cubic gallium(III) phosphide, V_P–Cd_Ga complex, charge +1, spin 1/2, about Cs symmetry by r2SCAN on HSE06 geometries (remark: this charge is never the stable one) → net spin on all the Cd atoms 0.12 electrons, net spin on all the Ga atoms 0.61 electrons, net spin on all the P atoms 0.27 electrons
β-Si3N4 in P63/m, Cd on Si's site, charge 0, spin 1, about Cs symmetry by DFT-HSE06 → net spin on all the Cd atoms 0.03 electrons, net spin on all the N atoms 1.96 electrons, net spin on all the Si atoms 0.01 electrons